Computed values

We ran transition-state theory on rev-vdW-DF2//r²SCAN+rVV10 on the reaction MoCl5 → MoCl4* + Cl* at a full inhibitor layer of trimethoxy(propyl)silane (bound by Si(nPr)(OMe)3 → SiC5H13O2* + CH2O* + ½ H2; 2.0 per nm²), less one molecule per cell, on clean W(110) (1.48 nm² cell, gas at 10 Pa) (remark: not checked against measurements; from a constrained structure, not a true saddle; its electronic state is in doubt; other bonds change too; the reference layer relaxed to a lower form; with estimated vibrations) and found that its Arrhenius activation energy of the reaction from the adsorbed state (400 °C) is 0.57 eV, its log10 of the rate constant of the reaction from the adsorbed state in s⁻¹ (400 °C) is 9.0 and its log10 of the forward rate per site in s⁻¹, ignoring the reverse reaction (400 °C) is 4.1.

When the reaction Hf(NO3)4 → HfN4O12* (with its ring open) at a full inhibitor layer of acetylacetone (enol) (bound by Hacac → C5H7O2* + ½ H2; 2.7 per nm²) on clean Cu(111) (1.48 nm² cell, gas at 10 Pa) is calculated with transition-state theory on optB88-vdW//r²SCAN+rVV10 (remark: not checked against measurements; the inhibitors move aside, over an unknown barrier; with estimated vibrations), the Arrhenius activation energy of the reaction from the adsorbed state (250 °C) is 0.12 eV, the log10 of the rate constant of the reaction from the adsorbed state in s⁻¹ (250 °C) is 11.9, the log10 of the reverse rate constant in s⁻¹ (250 °C) is -1.1 and the log10 of the reaction probability per collision (250 °C) is 0.0.